DFT results

With HSE06, we obtain for the point defect Mg_Ca (7-fold site) in hexagonal Ca5Ir3O12 (calcium iridium oxide) in P-62m (1-in-10 replacement) an electronic density of states near the Fermi level (within about 0.4 eV) of 0.298 states/eV per atom.
With BEEF-vdW, we obtain for Ta2SnSe4 in Cm an electronic density of states near the Fermi level (within about 0.4 eV) of 0.385 states/eV per atom.
With PBEsol, we obtain for orthorhombic TaMoO4 (tantalum molybdenum oxide) in Cmmm an average volume per atom of 11.3 Å^3/atom.
With HISS+SOC, we obtain for the (100) orthorhombic Ga4InAsSb4 surface in Imm2 (8.7-Å-thick slab) an ionization potential (IP) of 5.17 eV.
Calculations on tetragonal SrMn2C2 (strontium manganese carbide) in I4/mmm with SevenNet-l3i5 (machine-learned potential) yield a heat of formation of -0.15 eV atom⁻¹.
With PBEsol, we obtain for the (101) surface of Mg4ZnIn5 in P4/mmm (9.4 Å film) a surface formation energy of 0.66 J m⁻².
With WC, we obtain for a neutral Co-on-Sn antisite in La5CoSn in P4/mmm (28-atom cell) an electronic density of states near the Fermi level (within about 0.4 eV) of 1.314 states/eV per atom.
Calculations on a (11-20) slab of rhombohedral PdTe (palladium telluride) in R3m (22.1-Å-thick slab) with PBEsol yield a surface formation energy of 0.56 J m⁻².
Calculations on Fe3SnC in Pm-3m with LDA yield an electronic density of states near the Fermi level (within about 0.4 eV) of 1.173 states/eV per atom.
With PBEsol, we obtain for the point defect Cu_Fe (site 3 of 3) in tetragonal Fe4CoNi11 intermetallic in P4/mmm (doped with 12.5% copper) an a-axis length of 3.487 Å, a c of 13.96 Å, a mean dopant–neighbour distance over the 12 closest atoms of 2.474 Å and a change in cell volume per atom of 0.085 %.
Calculations on a (010) slab of orthorhombic Sc3Cu intermetallic in Pnma (13.0-Å-thick slab) with r²SCAN yield a mean nearest-neighbor separation of 2.586 Å, a separation of the film's two opposite outermost atomic planes of 11.86 Å and a separation of the closest pair of atoms of 2.548 Å.
Calculations on the (100) orthorhombic UBN surface in Cmcm (3.5-Å-thick slab) with r²SCAN+SOC yield an electronic density of states near the Fermi level (within about 0.2 eV) of 2.308 states/eV per atom.